| compound | space group | case | method | energy of substitution [eV] |
|---|---|---|---|---|
| RbAuZnS$_{2}$ | #12 | $\mathrm{As_{S}}$ defect, 1-in-12 replacement | MACE-MPA-0+D3(BJ) (machine-learned potential) | 1.61 |